- 4H-SiC (space group P63mc), Ge on Si's site next to P on C's site: HSE06 E_b ((Ge_{Si}–P_{C})^+1 formed from Ge_{Si}^0 + P_{C}^+1, positive = bound) -0.04 eV